{"compound": "FeCo2", "system": "(001) film, about 8 Å thick ({0001} on the underlying hexagonal axes), with Ru for the outermost Fe", "method": "optB88-vdW", "workfunction [eV]": 5.03}